AuCu5Sn2 [I4/mmm, No. 139], lattice fixed to that of AuCu5Ga2 by WC -> density of states within about 0.2 eV of the Fermi energy 0.268 states/eV per atom